Computed values

compound & functional & remark & result \\
\hline
cubic PbS(100)/cubic GaAs(110) interface & r²SCAN+rVV10 & - & work of separation 0.39 J/m²; shortest distance across 2.39 Å; interface dipole -0.87 eV \\
6H-SiC(000$\bar{1}$)/IrGe interface & r²SCAN with HSE06 band edges & this method failed its lab check & electron barrier 1.03 eV; hole barrier 1.88 eV \\
Fm-3m Th(100) on P63mc ZnS(10-10) [4H polytype] & r²SCAN+rVV10 & - & shortest distance across 2.71 Å; interface dipole -0.73 eV \\
2D heterostructure PtSeS/In2Se3-tet & r²SCAN+rVV10 with HSE06 band edges & - & electron barrier from the lower sheet into the upper -0.558 eV \\
B2 TiTc(100) contact to cubic Y$_{2}$Ti$_{2}$O$_{7}$(100) & r²SCAN+rVV10 with HSE06 band edges & this method failed a lab check: a barrier's change between two metals on one substrate & electron barrier 0.81 eV; hole barrier 3.69 eV \\
hexagonal Ti$_{5}$Si$_{3}$(10$\bar{1}$0) contact to cubic YN(100) & r²SCAN+rVV10 with HSE06 band edges & this method failed a lab check: a barrier's change between two metals on one substrate & electron barrier -0.22 eV; hole barrier 1.29 eV \\
delafossite PtCoO$_{2}$(0001)/orthorhombic GeS(100) interface & r²SCAN+rVV10 & this method failed a lab check: work of separation & work of separation 3.18 J/m² \\
hexagonal Cd(0001)/tetragonal Mn$_{3}$Ga(112) interface & r²SCAN+rVV10 & - & work of separation 1.71 J/m²; shortest distance across 2.70 Å; contact potential -0.65 eV \\
Pm-3m ZrRh3(111) on P63mc BeO(0001)A & r²SCAN+rVV10 with HSE06 band edges & this method failed a lab check: a barrier's change between two metals on one substrate & electron barrier 5.45 eV; hole barrier 4.15 eV \\
crystalline Ta3Be on amorphous HfO2 & r2SCAN & a learned potential made the glass; this method failed its lab check & effective work function 3.707 eV \\
4H-SiC with an a-B$_{0.8}$Sc$_{0.2}$O$_{1.5}$ overlayer & r²SCAN with hybrid band edges & a learned potential made the glass; this method failed a lab check: barrier for electrons & electron barrier 2.862 eV \\
orthorhombic CuTe(001)/rock-salt LiH(100) interface & r²SCAN+rVV10 & this method failed a lab check: work of separation & work of separation 0.24 J/m² \\
tetragonal CuInSe$_{2}$(103)/tetragonal CuGaTe$_{2}$(103) stack, coincidence cell 2 & HSE06 & not checked against measurements & valence offset (film less substrate) -0.48 eV; conduction offset (film less substrate) -0.95 eV \\
orthorhombic PtSi(101) contact to hexagonal Mg$_{3}$BN$_{3}$(10$\bar{1}$0) & r²SCAN+rVV10 with HSE06 band edges & this method failed a lab check: a barrier's change between two metals on one substrate & electron barrier 1.20 eV; hole barrier 1.38 eV \\
Cu(100)/single-layer WSi$_{2}$N$_{4}$ junction & r²SCAN+rVV10 & - & unrelaxed work of separation 0.495 J/m²; spacing 2.885 Å; work function of the contact 4.598 eV; change of vacuum level on adding the sheet -1.050 eV \\
ErPt2 on 3C-SiC(110) & r²SCAN with HSE06 band edges & this method failed its lab check; 4f levels left out & electron barrier 0.58 eV; hole barrier 1.64 eV \\